Calculated properties

| formula | symmetry | experimental value | functional | result |
|---|---|---|---|---|
| LaFe2SiN | Cmcm | - | r2SCAN | plasma energy ħω_p 0.60 eV; root-mean-square Fermi velocity 2.05 ×10⁵ m/s; figure of merit ρ_0λ 312 ×10⁻¹⁶ Ω m²; ω_p,min 0.43 eV; max. plasma freq. 0.78 eV; resistivity–mean free path product along the best axis 205 ×10⁻¹⁶ Ω m² |
| CaNi2Ga9 | #191 | - | r2SCAN | stiffness matrix element C11 122 GPa; stiffness matrix element C12 94.7 GPa; stiffness matrix element C13 39.2 GPa; stiffness matrix element C33 125 GPa; stiffness matrix element C44 17.8 GPa |
| Hf3Ge | #82 | - | r2SCAN | ρλ product along the least favorable axis 38.9 ×10⁻¹⁶ Ω m² |
| LaY4Se5 | #12 | - | r2SCAN | visible light transmittance of a 10 nm film 75 %; hyperbolic bandwidth 0.00 eV; mean imaginary dielectric constant ε₂ due to interband transitions at wavelengths of 800 to 2500 nm 7.2 |
| Zn12Al17 | I-43m | - | r2SCAN | formation energy per atom 0.06 eV per atom |
| TiAlB4 | Immm | - | r2SCAN | ε_1 at 633 nm 3.6; ε″(633 nm) 19 |
| BiCuP2Se6 | #148 | - | r²SCAN shifted to the HSE06 gap + SOC | computed absorption edge offset above E_g 0.43 eV; threshold energy for direct absorption of 10 per micrometer 2.27 eV; linear absorption coefficient (direct transitions, 589 nm) 4.7 per μm; ideal PCE at 0.5 μm absorber thickness (direct transitions only) 18.7 % |
| HgNp2Br6 | #162 | - | r²SCAN+rVV10 | d_NN(Np–Br) 2.90 angstrom; d_NN(Hg–Br) 3.54 angstrom |
| K3TiCl7 | #8 | - | r²SCAN+rVV10 | m*_DOS (electrons) 9.4 m_0; electron effective density of states (Nc) at 300 K 7.3e+20 cm⁻³; energy separation to the next conduction band 0.00 eV; m_h* 5.1 m_0; hole density-of-states effective mass 14 m_0; VB effective density of states at 300 K 1.4e+21 cm⁻³ |
| LiAuCl4 | #15 | - | r2SCAN | m*_DOS (electrons) 9.7 m_0; electron effective density of states (Nc) at 300 K 7.5e+20 cm⁻³; energy separation to the next conduction band 0.00 eV; m_h* 7.0 m_0; hole density-of-states effective mass 7.6 m_0; VB effective density of states at 300 K 5.3e+20 cm⁻³ |
| SrAgGa3 | #119 | - | r2SCAN | R(450 nm) 60 %; R(550 nm) 58 %; R(633 nm) 50 %; R(650 nm) 49 % |
| anti-ReO3 Cu3N | - | band gap 1.75 eV | r2SCAN | r2SCAN band gap without spin-orbit coupling 0.23 eV |
| Y2Al2Sn | #127 | - | r2SCAN | ε_1 at 633 nm -2.0; ε″(633 nm) 24 |
| NiPtIn4 | #123 | - | r2SCAN | lightness (L*) 77; CIELAB a* (+ red, − green) 7; CIE b* -6; chroma C* 9 |
| La2NiPtSi4 | Amm2 | - | r2SCAN | R(450 nm) 48 %; R(550 nm) 52 %; R(633 nm) 53 %; R(650 nm) 54 % |
| Zr2Cr3Ir | #63 | - | r2SCAN | zirconium 4d density of states at the Fermi energy per eV per zirconium atom 0.70; chromium 3d density of states at the Fermi energy per eV per chromium atom 0.71; iridium 5d density of states at the Fermi energy per eV per iridium atom 0.42 |